We ran DFT-PBEsol on GeS2 (Fdd2, No. 43) (+1.5% shear, axes [001] and [010]) and found that its static permittivity is 7.